First-principles data

According to HSEsol, beta-Sn (I41/amd) (+1.2% biaxial strain in the (100) plane) has a density of states within about 0.2 eV of the Fermi level of 0.417 states/eV per atom and a mean Fermi velocity of 14.14 10⁵ m/s.
At the r2SCAN+SOC level, rhombohedral Sb3Se2 (R-3m) (ε_biax = -3.6% in the (0001) plane, all other strains zero) shows a density of states within about 0.2 eV of the Fermi level of 0.487 states/eV per atom, an energy relative to the unstrained cell of 25.27 meV/atom and a mean in-plane stress, positive in tension of -4.342 GPa.
At the rev-vdW-DF2 level, hexagonal Zr4GaSnN2 (P-6m2) shows a density of states within about 0.2 eV of the Fermi level of 0.450 states/eV per atom.
At the HSE level, orthorhombic Ru2ZnAl3 (Cmmm) (with the lattice vectors of Ru2AuAl3) shows a density of states within about 0.2 eV of the Fermi level of 0.264 states/eV per atom.